compound & symmetry & case & method & remark & result \\
\hline
As1 Bi1 Ca4 O1 & I4mm, no. 107 & p-type conduction & HSE06 + spin-orbit coupling & - & peak thermoelectric power factor per relaxation time at 600 K for a thermopower magnitude of 100 μV/K or more 9.6 ×10¹⁰ W/(m K² s); peak thermoelectric power factor per relaxation time at 900 K for a thermopower magnitude of 100 μV/K or more 20 ×10¹⁰ W/(m K² s) \\
intermetallic TbCu4In & F-43m, no. 216 & conduction electrons & r2SCAN + spin-orbit coupling & The undoped crystal's own electrons and holes change the coefficient by 10 μV/K or more up to 10²⁰ per cm³ at 300 K, up to 10²⁰ at 600 K and up to 10²⁰ at 900 K, and the second set's often at heavier doping and lower temperature too. Those values, of which some even have their sign reversed, hang on the overlap, and on giving electrons and holes the same relaxation time. r2SCAN can close a real gap. In the DFT code and without spin-orbit coupling, HSE06 gives these bands no gap & max. power factor/τ (T = 300 K) 8.2 ×10¹⁰ W/(m K² s); max. power factor/τ (T = 600 K) 29 ×10¹⁰ W/(m K² s); max. power factor/τ (T = 900 K) 55 ×10¹⁰ W/(m K² s) \\